2H-tungsten diselenide was studied in r2SCAN+D4, where its net magnetic moment equals 0.00 μB/atom.

Within DFT-r2SCAN, Li18ZnNi3Mn4(CO3)8F18 (P-1) is found to have a density of 3.45 g/cm³, an energy above competing phases of 33 meV/atom and a cohesive energy of 4.96 eV/atom.

nickel monosulfide(111) surface (P2_13) (spin polarisation off) was studied in DFT-PBEsol, where its surface energy equals 0.63 J/m2.

Within DFT-r2SCAN, marcasite FeTe2 (Pnnm) (temperature: 300, carriers: electrons, doping: 19) is found to have a longitudinal modulus, as AMSET was given it of 204 GPa.

Within DFT-r2SCAN, AuGaO2(01-12) surface (R-3m) is found to have a surface energy of 0.84 J/m2.

Cs4Si4Te3Se7 (P2_13) was studied in r2SCAN+rVV10, where its density equals 3.85 g/cm³, its energy above competing phases equals 37 meV/atom and its cohesive energy equals 3.56 eV/atom.

Within DFT-r2SCAN, Ba3GaN3 (P21/c) is found to have a net magnetic moment of 0.00 μB/atom.

Mn5Sc2S8 (I-4m2) was studied in DFT-r2SCAN, where its volume equals 22.9 Å³/atom.

Pb2WO5 (C2/m) was studied in r2SCAN+U, where its shear modulus equals 16 GPa and its Young's modulus equals 41 GPa.

Within DFT-PBEsol, the (02-21) surface of Nb6N7 (R-3) is found to have a surface energy of 1.76 J/m2.

Within HSE06 with spin-orbit coupling where it matters, over all directions, GeOsS (P2_12_12_1) (carriers: electrons) is found to have a mean electron effective mass of 1.17 m_e.

Within the Boltzmann equation for a metal (r2SCAN, scaled by Ziman's formula, with PBEsol's spin-orbit correction), Ta4CN3 (P-6m2) (spin-orbit: if heavy) is found to have a phonon-limited resistivity at 77 K by Ziman's formula in r2SCAN, with any correction for spin-orbit coupling of 2.27 μΩ cm.

AgPbZrNbO6 (R3) was studied in DFT-r2SCAN, where its electronic permittivity by r2SCAN equals 5.77.

cerium oxyselenide (Pnnm) was studied in Boltzmann equation in r2SCAN (remark: without scattering by spins), where its ratio of the best direction's lattice thermal conductivity to the worst's at 300 K by the Boltzmann equation in r2SCAN equals 3.76, its lattice thermal conductivity in its worst direction at 300 K by the Boltzmann equation in r2SCAN equals 1.86 W/(m K) and its mean lattice thermal conductivity in r2SCAN at 300 K equals 5.1 W/(m K).

Within DFT-HSE06, Pb7GeTe8 (Fm-3m) is found to have a calculated band gap of 0.96 eV.

Within r2SCAN, of the electrons alone, at long wavelengths, Li2Ca3Ge2Te4Se2 (R-3m) is found to have a birefringence of 0.488 and a refractive index of 3.046.

Within r2SCAN+U, Co2FeAu3O6(100) surface (C2/m) is found to have an ionization energy of 5.07 eV.

Within r2SCAN, at 300 K with vibrations, Y2HfO5 (Cmcm) is found to have a volume at 300 K with vibrations by r2SCAN of 15.61 Å³ per atom.

ScAl3N4 (Amm2) was studied in a fit to the RPA's screening (on r2SCAN's bands), where its inverse range of the screening equals 1.38 Å⁻¹.

Within r2SCAN+rVV10, Cs2MgHg2Te4 (I222) is found to have a formation energy of -0.82 eV/atom.

C2O2F6 (C2) was studied in r2SCAN+rVV10, where its net magnetic moment equals 0.00 μB/atom.

Within r2SCAN+rVV10, ZnGaSnAs3 (P2221) is found to have a volume of 24.1 Å³/atom.

molybdic oxide (P-62m) was studied in r2SCAN+rVV10, where its formation energy equals -2.05 eV/atom. Measurements on MoO3 (orthorhombic, Pnma) find a formation enthalpy of -745 kJ/mol (298 K).

Within Boltzmann equation in r2SCAN, with Ge's mass set to 28.1, CdAl2GeP4 (I-42m) (temperature: 300, mass of: Ge, mass: 28.1) is found to have a mean lattice thermal conductivity at 300 K by the Boltzmann equation in r2SCAN, with one element's mass changed of 21.48 W/(m K), a lattice thermal conductivity in its best direction at 300 K by the Boltzmann equation in r2SCAN, with one element's mass changed of 21.82 W/(m K), a lattice thermal conductivity in its worst direction at 300 K by the Boltzmann equation in r2SCAN, with one element's mass changed of 20.81 W/(m K), a ratio of the best direction's lattice thermal conductivity to the worst's at 300 K by the Boltzmann equation in r2SCAN, with one element's mass changed of 1.05, a mean lattice thermal conductivity with one isotope of each element at 300 K by the Boltzmann equation in r2SCAN, with one element's mass changed of 22.00 W/(m K) and a mean width of the phonons, as a share of their frequency, at 300 K by the Boltzmann equation in r2SCAN, with one element's mass changed of 0.52 %.

Ba2Hg6ZrTi7O24 (R3) was studied in r2SCANh, where its formation energy equals -2.46 eV/atom.

Within DFT-r2SCAN, ZrNbV3Mo (R3m) is found to have a formation energy of -0.06 eV/atom.

TiNiSb2 (P-3m1) was studied in DFT-PBEsol, where its density equals 7.74 g/cm³, its energy above competing phases equals 114 meV/atom and its states at Fermi level equals 0.67 per eV per atom.

The (101) surface of NaCa2SbO (P4/mmm) was studied in r2SCAN+rVV10, where its surface energy equals 0.95 J/m2.

Sc3O2N (P-3m1) was studied in isotropic Eliashberg theory in r2SCAN, where its superconducting temperature by isotropic Eliashberg theory equals 5.7 K.

Within DFT-r2SCAN, Pb6Bi4SnTe11Se2 (P-1) is found to have a bulk modulus of 28 GPa.

Within DFT-HSE06, Co3Sn3Ge3IrTe6 (R-3) is found to have a calculated band gap of 1.10 eV.

Within rev-vdW-DF2, ZrAsSe (Immm) is found to have a net magnetic moment of 0.00 μB/atom.